First-principles data

When W2Mo3 [C2/m] (+2% uniaxial strain along [001], other dimensions held) is calculated with optB86b-vdW, the density of states within about 0.2 eV of the Fermi level is 0.581 states/eV per atom.